Computed values

Task: estimate the PET-OMat-S (machine-learned potential) result for a 2D sheet of NbPdSe₆Ta (+1.2% biaxial strain in its plane).
Answer: energy relative to the unstrained structure 2.728 meV per atom and average in-plane stress σ_2D (+ tensile, − compressive) 0.975 N/m

As measured, unstrained SrRuO3 (perovskite, Pnma) has an ordered moment of 1.4 μB (for Ru, neutron diffraction).
Q: What does GGA-PBE give for SrRuO3 [Pm-3m] (on the lattice of SrNbO3) (remark: doubtful)?
A: The electron spin polarization in an energy window around E_F is -33.66 % and the maximum atom-resolved spin moment is 1.301 Bohr magnetons.

Q: What does PET-OMat-S (machine-learned potential) give for AlAsGaSb [R3m, no. 160] (-2% biaxial strain in the (0001) plane)?
A: The energy relative to the unstrained structure is 7.807 meV per atom and the average in-plane normal stress (+ tensile, − compressive) is -2.371 GPa.

Task: estimate the PET-OMat-S (machine-learned potential) result for Ba2BiTaS6 [R-3].
Answer: lowest optical phonon frequency at Γ (imaginary shown as negative) -68.04 cm⁻¹

Task: estimate the SCAN result for FeMnNi₉Pd [P4mm, no. 99].
Answer: DOS within ~0.4 eV of E_F 0.751 states/eV per atom, electron spin polarization in an energy window around E_F -58.06 % and maximum atom-resolved spin moment 3.617 Bohr magnetons

Task: estimate the B3LYP result for CaN₂RbSc [P-4m2, no. 115].
Answer: theoretical direct gap E_g,dir 2.572 eV

Q: What does GGA-PBEsol give for GeHf₂O₆ [C222, no. 21]?
A: The cell parameter a is 5.994 Å, the lattice constant b is 10.05 Å, the length of lattice vector c is 6.480 Å, the D_calc is 4.472 g/cc, the mean nearest-neighbor separation is 1.826 Å and the minimum distance from O to its nearest neighbors is 1.742 Å.

Task: estimate the HSE06@PBE result for Al₂GaInSe₆ [R3, no. 146] (+1.12% shear strain between [0001] and [1-100]).
Answer: theoretical band gap 0.97 eV